Computed values

| Formula | System | Functional | Remark | Ga 2p BE shift vs. mean Ga BE of the defect-free film [eV] |
|---|---|---|---|---|
| non-crystalline InGaZnO$_4$ | Ga atom (neighbours O at 1.89, 1.91, 1.96, 1.98 and 2.13 Å; nearest metal Ga at 3.14 Å), pristine structure from quench run 5 | LAK ΔSCF on r2SCAN geometries | not checked against measurements; a learned potential made the glass | 0.43 |
| amorphous Ga2O3 | Ga atom (with a share of the trapped electrons; neighbours O at 1.93, 1.93 and 1.94 Å; nearest metal Ga at 2.46 Å; 1.14 Å from the defect) at an O vacancy (charge 0; the missing O was bonded to 3 Ga; nearest metals Ga at 1.1 Å, Ga at 1.7 Å, Ga at 2.6 Å, Ga at 3.1 Å and Ga at 3.5 Å) | LAK ΔSCF on r2SCAN geometries | not checked against measurements; a learned potential made the glass | 0.03 |